Formula, Case, Method, Remark, Result
amorphous In-Ga-Zn oxide (In:Ga:Zn = 4:1:1), "O atom (bonded to 2 In, 1 Ga and 1 Zn; 2.85 Å from the defect) at an O vacancy holding one H (charge +1; as H on metal; the missing O was bonded to 2 In, 1 Ga and 1 Zn; nearest metals In at 2.1 Å, Ga at 2.1 Å, In at 2.2 Å, Zn at 2.4 Å and Zn at 3.4 Å)", HSE06 on r2SCAN geometries, such values missed their lab check; a learned potential made the glass, NQCC C_Q for ¹⁷O -4.51 MHz
silicon, "point defect Ni_Si, charge -1, spin 1/2, about Cs symmetry, nucleus: Si with 1 Ni at 2.27 Å and 3 Si at 2.35 to 2.39 Å, 2.27 Å from the atom with the most spin, mean of 2 alike", r2SCAN on HSE06 geometries, not the lowest state that a search found; the ground state is unsure; the isotropic part lacks core polarization, ²⁹Si Fermi contact term -101 MHz; ²⁹Si anisotropic HFCC A_aniso (A∥ = A_iso + 2A_aniso) -11.6 MHz
amorphous SiO₂ with a surface Si-CH₃ density of 4.1 nm⁻², "etch step (*O)3Si(CH3) + HF(g) → (*O)3SiF + CH4(g) (HF replacing CH3), at the Si that starts bonded to O at 1.61, O at 1.64, O at 1.66 and C at 1.84 Å, whose 1.84 Å bond breaks, 1.45 nm² cell", HSE06-D3(BJ)//r2SCAN+rVV10, r2SCAN+rVV10 missed its lab check on barriers; may include the release of crowding strain; one patch of a glass that a learned potential made; one site of one small amorphous model, reaction barrier measured from the adsorbed initial state 2.11 eV; transition-state energy relative to the separated reactants 1.71 eV; ΔE‡_rev (adsorbed products → TS) 3.38 eV
(0001) face of beta-Si₃N₄ bearing 6.0 NH₂ and 6.0 NH species per square nanometre, "surface N atom (bonded to 2 Si, and to Al of the adsorbate; 1.4 Å below the adsorbate-free surface's top heavy atom) beside the adsorbed product of the step N-H* + AlMe3 → N-AlMe2* + CH4, coverage 0.67 per nm²", r2SCAN ΔSCF on r2SCAN+rVV10 geometries, "its lab check passed, but had no case like this; the product may have lower forms", N 1s XPS binding energy referred to the vacuum level of the surface before adsorption and calibrated to a single measured peak 399.84 eV; XPS chemical shift of N 1s from the substrate component -0.58 eV; initial-state component of the N 1s binding energy shift with respect to the substrate line -0.61 eV; relaxation contribution to the N 1s chemical shift with respect to the substrate peak 0.03 eV